Computed values

Calculations on the Pt-Zn compound PtZn$_8$ (space group I4/mmm) ((001)-plane biaxial strain: -1%) with MACE-MPA-0 (machine-learned potential) yield a ΔE vs. the undeformed cell of 1.023 meV per atom and an average of the two in-plane principal stresses (tension taken as positive) of -1.162 GPa.
With SevenNet-l3i5 (machine-learned potential), we obtain for Y2Mo2O7 (space group Fd-3m) (+1.6% uniaxial strain along [001], other dimensions held) a ΔE vs. the undeformed cell of 2.569 meV per atom and a σ$_{uniaxial}$ (tensile > 0) of 3.981 GPa.
With GGA-PBEsol, we obtain for the magnesium zirconium lead oxide Mg$_2$ZrPbO$_6$ (space group R3) (+3% equibiaxial strain in (0001), other strain components zero) a ΔE vs. the undeformed cell of 22.15 meV per atom and an average of the two in-plane principal stresses (tension taken as positive) of 9.849 GPa.
With PET-OMAD-S (machine-learned potential), we obtain for the barium lanthanum magnesium sulfide BaLa$_2$MgS$_5$ (space group I4/mcm) (uniaxially strained by -2% along [110]) a ΔE vs. the undeformed cell of 1.902 meV per atom and a σ$_{uniaxial}$ (tensile > 0) of -1.280 GPa.